Compound  Case  Theory  Remark  Trap energy E_T − E_V for the +1/0 transition, with E_V of 4H-SiC [eV]  Depth of the +1/0 charge transition level below the conduction band edge of 4H-SiC [eV]  Trap energy E_T − E_V for the +1/0 transition, with respect to the a-SiO2 valence band [eV]  E_CBM(a-SiO2) − ε(+1/0) [eV]
interface-adjacent O vacancy in the SiO2/4H-SiC(1-100) heterostructure  within a-SiO2, 1.3 Å beyond interface 1, first shell of 2 Si  hybrid DFT (HSE06)  one site in one model; one charge is only metastable; not converged with the cell's size; this method missed its lab check  -1.11  4.24  1.07  6.40